Computed values

| crystal | system | method | remark | E_TS − E_IS, with the reactants adsorbed separately as the initial state [eV] |
|---|---|---|---|---|
| reaction Mo(N(CH3)2)4* + O* → Mo(CH3NCH2)(N(CH3)2)3* + OH* on Mo(110) precovered with 4.6 O per nm² | cell cross-section 1.75 nm^2 | rev-vdW-DF2 | this method missed its lab check on clean surfaces' barriers | 1.26 |
| reaction Ru(chd)(CO)3* + O* → Ru(CO)3* + cyclo[CH(O)CH2CH2CHCHCH]* on Ru(0001) precovered with 5.0 O per nm² | 1.59 nm² cell, chd: 1,3-cyclohexadiene | rev-vdW-DF2 | this method missed its lab check on clean surfaces' barriers; the layer rearranges into a higher form than its reference, and a lower one may exist; only an estimate, as no saddle converged | 2.79 |